{"compound": "monoclinic MgCrP2O7", "space_group": "C2", "method": "HSE06, of the electrons alone, at long wavelengths", "refractive index": 1.672, "birefringence": 0.014}
{"compound": "triclinic Tl2Te3O7", "space_group": "P-1", "method": "r2SCAN, of the electrons alone, at long wavelengths", "refractive index": 2.168, "birefringence": 0.273}
{"compound": "Mg5NiO6", "space_group": "C2/m", "method": "HSE06, on the structure from r2SCAN, of the electrons alone, at long wavelengths", "refractive index": 1.799, "birefringence": 0.002}
{"compound": "tetragonal GeV3O9", "space_group": "P4/ncc", "method": "HSE06, on the structure from r2SCAN+U, of the electrons alone, at long wavelengths", "refractive index": 1.896, "birefringence": 0.078}
{"compound": "Mg5SeS4", "space_group": "I4/mmm", "method": "r2SCAN, of the electrons alone, at long wavelengths", "refractive index": 2.249, "birefringence": 0.004}
{"compound": "tetragonal dysprosium orthoniobate", "method": "PBE0, of the electrons alone, at long wavelengths", "refractive index": 2.033, "birefringence": 0.059}
{"compound": "orthorhombic PbLu2Se4", "space_group": "Pnma", "method": "r2SCAN, of the electrons alone, at long wavelengths", "refractive index": 2.871, "birefringence": 0.019}
{"compound": "double perovskite La2FeCrO6", "space_group": "P2_1/c", "method": "HSE06, on the structure from r2SCAN+U, of the electrons alone, at long wavelengths", "refractive index": 2.265, "birefringence": 0.026}
{"compound": "monoclinic NiMnSc2O6", "space_group": "P2_1/c", "method": "HSE06, on the structure from r2SCAN+U, of the electrons alone, at long wavelengths", "refractive index": 2.350, "birefringence": 0.077}
{"compound": "monoclinic divanadium trioxide", "space_group": "C2/c", "method": "HSE06, on the structure from r2SCAN+U, of the electrons alone, at long wavelengths", "refractive index": 2.387, "birefringence": 0.139}
{"compound": "orthorhombic Bi2TiO5", "space_group": "Cmc2_1", "method": "HSEsol, of the electrons alone, at long wavelengths", "refractive index": 2.196, "birefringence": 0.012}
{"compound": "rhombohedral bismuth scandium oxide", "space_group": "R3c", "method": "r2SCAN, of the electrons alone, at long wavelengths", "refractive index": 2.332, "birefringence": 0.069}
{"compound": "ZnSb2O4", "space_group": "P42/mbc", "method": "HSEsol, of the electrons alone, at long wavelengths", "refractive index": 2.091, "birefringence": 0.065}
{"compound": "triclinic Gd3CuO6", "space_group": "P-1", "method": "HSE06, on the structure from r2SCAN+U, of the electrons alone, at long wavelengths", "refractive index": 2.177, "birefringence": 0.380}
{"compound": "tetragonal Na2CaP4O12", "space_group": "P4/nbm", "method": "r2SCAN, of the electrons alone, at long wavelengths", "refractive index": 1.581, "birefringence": 0.045}
{"compound": "chalcopyrite CdSnP2", "space_group": "I-42d", "method": "HSEsol, of the electrons alone, at long wavelengths", "refractive index": 3.133, "birefringence": 0.036, "experimental value": "refractive index = 3.1 (chalcopyrite, at 1600 nm)"}